First-principles data

Compound  Space group  System  Method  Result
AlGa₃InP₅  No. 160  +0.75% biaxial strain in the (0001) plane  GGA-PBEsol  lowest optical phonon at the zone centre (negative if imaginary) 46.98 cm⁻¹
Zn₃CdS₄  No. 156  -1.2% uniaxial strain along [1-100]  Stillinger-Weber (force field)  energy relative to the unstrained cell 0.849 meV/atom; uniaxial stress, positive in tension -1.040 GPa
Mg₂GeSiN₄  No. 82  at 2.5 GPa  GGA-PBE  calculated smallest direct gap 3.465 eV
Ag₃AsSe₃  No. 161  +0.5% biaxial strain in the (0001) plane  GGA-PBEsol  hole mass (harmonic mean over directions) 0.347 m_e; energy relative to the unstrained cell 0.169 meV/atom; mean in-plane stress, positive in tension 0.260 GPa